When platinum replacing silicon (PtSi) in alpha-quartz silicon(IV) oxide [P3221, No. 154] is calculated with r²SCAN (remark: the spin is unsure), the no. of unpaired e⁻ (charge +2) is 0.0, the no. of unpaired e⁻ (charge 0) is 2, the no. of unpaired e⁻ (charge -1) is 1, the no. of unpaired e⁻ (charge -2) is 0.0, the no. of unpaired e⁻ (charge -4) is 0.0 and the on-site magnetic moment of Pt in the 0 charge state, integrated over the PAW sphere is 0.95 Bohr magnetons.